First-principles data

PBE predicts that HfTaC₂ in R3̄m, No. 166 (+2.4% uniaxial strain along [1-100], other dimensions held) has a mean nearest-neighbour distance of 2.273 Å, a smallest first-neighbour distance of hafnium of 2.316 Å and a maximum distance from Hf to its first-shell neighbors of 2.341 Å.